{"compound": "CrScO4", "space_group": "I4_1/amd, tetragonal", "method": "r²SCANh", "band gap by r2SCANh [eV]": 1.09, "excess of the least direct gap over the band gap by r2SCANh [eV]": 0.33}
{"compound": "La2FeRhO6", "space_group": "P21/c", "method": "r²SCANh", "band gap by r2SCANh [eV]": 2.27, "excess of the least direct gap over the band gap by r2SCANh [eV]": 0.09}